First-principles data

With r2SCAN+rVV10, we obtain for orthorhombic Ga2 Mg1 N4 Sn1 (space group Pmn21, orthorhombic) a volume of 12.5 Å³ per atom.
Calculations on trigonal Bi1 La1 Mn4 O12 (space group P-31m, trigonal) with r2SCAN+U yield a volume of 11.4 Å³ per atom.